{"compound": "diplatinum silicide", "space_group": "Fm-3m", "method": "DFT-PBEsol", "density of states N(E) averaged over approximately EF ± 0.2 eV [states/eV per atom]": 0.565, "average electron speed at the Fermi level [10⁵ m/s]": 5.036, "direction-averaged Drude plasma frequency [eV]": 6.437, "bulk resistivity × MFP, directional mean [10⁻¹⁶ Ω m²]": 9.239}
{"compound": "V2MoMn", "space_group": "F-43m", "method": "hybrid DFT (HSE06)", "density of states N(E) averaged over approximately EF ± 0.2 eV [states/eV per atom]": 0.505, "average electron speed at the Fermi level [10⁵ m/s]": 5.623, "Hill-averaged shear modulus GH [GPa]": 88.10, "polycrystalline Young's modulus (Hill) [GPa]": 236.9, "elastic stiffness c11 [GPa]": 469.0, "elastic stiffness c12 [GPa]": 146.9}
{"compound": "gallium vanadate", "space_group": "Fd-3m", "method": "PET-MAD-S 1.6 (machine-learned potential)", "mean atomic volume [A^3/atom]": 11.4}
{"compound": "ordered Cs0.5Rb0.5Cl", "space_group": "P4/mmm", "method": "DFT-PBEsol", "formation energy [eV/atom]": -1.97}